DFT results

SnMnCo2 (space group No. 225) was studied in DFT-PBEsol, where its net magnetization equals 1.25 μB/atom. In the lab, it shows a saturation moment per atom of 1.27 μB. In2NbTi3N2 (space group No. 156) was studied in DFT-r2SCAN (remark: the magnetic order is undecided), where its net magnetization equals 0.02 μB/atom.